Calculated properties

compound  symmetry  theory  result
KZnSO4F  C2/c  r²SCAN+D3(BJ)-ATM  formation energy -2.0 eV per atom
PdAu  #51  PBEsol  volume 16 Å³ per atom